Simulation summary

amorphous SiO2 with 4.1 OH per nm², reaction O-H* + SiH3Cl → O-SiH3* + HCl, 1.45 nm² cell, gas at 10 Pa | transition-state theory on ωB97M-V//r2SCAN+rVV10 (remark: r2SCAN+rVV10 missed its lab check on sticking probabilities; one patch of a glass that a learned potential made; the adsorbed and transition states count from slightly different forms of the surface; the reference surface relaxed to a lower form; the slab has a lower form) | Arrhenius activation energy referenced to the adsorbed state at 250 °C: 1.05 eV | log k (base 10, k in s⁻¹) for the surface reaction from the adsorbed state at 250 °C: 1.2
bare Mo(110), reaction TaCl5 → TaCl4* + Cl* at a full inhibitor layer of (dimethylamino)trimethylsilane (bound by SiMe3(NMe2) → SiC5H14N* + ½ H2; 2.0 per nm²), 1.54 nm² cell, gas at 10 Pa | transition-state theory on r2SCAN+rVV10 (remark: not checked against measurements; from a constrained structure, not a true saddle; the inhibitors move aside, over an unknown barrier; the top may be a constrained point on the way into the layer; with estimated vibrations) | Arrhenius activation energy referenced to the adsorbed state at 400 °C: 0.26 eV | log10 of the first-order pre-exponential factor for reaction of the adsorbed species in s⁻¹ at 400 °C: 13.6 | log k (base 10, k in s⁻¹) for the surface reaction from the adsorbed state at 400 °C: 11.6 | decadic logarithm of the reverse reaction rate constant, k in s⁻¹, at 400 °C: -11.8 | lg of the reactive collision probability at the surface at 400 °C: 0.0
Cu(111) (clean surface), reaction CoCp2 → C10H9Co* + H* (by C-H scission; CoCp2 = bis(cyclopentadienyl)cobalt), A = 0.88 nm², P = 10 Pa | transition-state theory on optB88-vdW//r2SCAN+rVV10 (remark: r2SCAN+rVV10 missed its lab check on sticking probabilities) | Arrhenius activation energy referenced to the adsorbed state at 250 °C: 1.00 eV | log k (base 10, k in s⁻¹) for the surface reaction from the adsorbed state at 250 °C: 2.2 | decadic logarithm of the reverse reaction rate constant, k in s⁻¹, at 250 °C: 5.5 | lg of the reactive collision probability at the surface at 250 °C: -5.0
hydroxylated m-ZrO2(-111) slab carrying 4.5 bridging OH per nm², reaction O-H* + HfCpCl3 → O-HfCl3* + CpH (HfCpCl3 = trichloro(cyclopentadienyl)hafnium), A = 1.33 nm², P = 10 Pa | transition-state theory on optB88-vdW//r2SCAN+rVV10 (remark: r2SCAN+rVV10 missed its lab check on sticking probabilities; a higher saddle may lie on the way; includes a rearrangement of the surface) | Arrhenius activation energy referenced to the adsorbed state at 250 °C: 0.85 eV | log k (base 10, k in s⁻¹) for the surface reaction from the adsorbed state at 250 °C: 5.3
Ru(0001) (clean surface), reaction Hf(MeCp)2Me(OMe) → C14H19HfO* + H* (by C-H scission; Hf(MeCp)2Me(OMe) = methoxo(methyl)bis(methylcyclopentadienyl)hafnium) at a full inhibitor layer of 3-hexyne (bound by hexyne → C6H9* + ½ H2; 3.2 per nm²), A = 1.57 nm², P = 10 Pa | transition-state theory on rev-vdW-DF2//r2SCAN+rVV10 (remark: not checked against measurements; with estimated vibrations) | Arrhenius activation energy referenced to the adsorbed state at 250 °C: 1.96 eV | log k (base 10, k in s⁻¹) for the surface reaction from the adsorbed state at 250 °C: -8.4 | lg of the reactive collision probability at the surface at 250 °C: -22.0
β-Si3N4(0001) with 6.0 OH and 6.0 NH per nm², reaction O-H* + Mo(NtBu)2(NMe2)2 → O-Mo(NtBu)2(NMe2)* + HNMe2 (Mo(NtBu)2(NMe2)2 = bis(tert-butylimido)bis(dimethylamido)molybdenum), 1.50 nm² cell, gas at 10 Pa | transition-state theory on HSE06-D3(BJ)//r2SCAN+rVV10 (remark: r2SCAN+rVV10 missed its lab check on sticking probabilities; a lower path may exist; the saddle may be that of another motion; the slab has a lower form) | Arrhenius activation energy referenced to the adsorbed state at 250 °C: 0.12 eV | log k (base 10, k in s⁻¹) for the surface reaction from the adsorbed state at 250 °C: 10.6 | decadic logarithm of the reverse reaction rate constant, k in s⁻¹, at 250 °C: 9.3 | lg of the reactive collision probability at the surface at 250 °C: 0.0
Si(100)-2×1:H, with a single H on every dimer atom, reaction Ru(tmm)(CO)3 → Ru(tmm)(CO)2* + CO (Ru(tmm)(CO)3 = tricarbonyl(trimethylenemethane)ruthenium), A = 1.18 nm², P = 10 Pa | transition-state theory on rev-vdW-DF2//r2SCAN+rVV10 (remark: this method missed its lab check on sticking probabilities; with estimated vibrations) | Arrhenius activation energy referenced to the adsorbed state at 250 °C: 1.63 eV | log k (base 10, k in s⁻¹) for the surface reaction from the adsorbed state at 250 °C: -2.0 | decadic logarithm of the reverse reaction rate constant, k in s⁻¹, at 250 °C: 3.8 | lg of the reactive collision probability at the surface at 250 °C: -16.6
Cu2O(100) with bridging OH at an areal density of 5.6/nm², standing in for copper's native oxide, reaction pyridine → C5H4N* + H* (by C-H scission), A = 1.43 nm², P = 10 Pa | transition-state theory on rev-vdW-DF2//r2SCAN+rVV10 (remark: this method missed its lab check on sticking probabilities) | Arrhenius activation energy referenced to the adsorbed state at 250 °C: 1.50 eV | log k (base 10, k in s⁻¹) for the surface reaction from the adsorbed state at 250 °C: -1.7 | decadic logarithm of the reverse reaction rate constant, k in s⁻¹, at 250 °C: 1.4 | lg(r_f / s⁻¹) per site, reverse reaction excluded, T = 250 °C: -8.2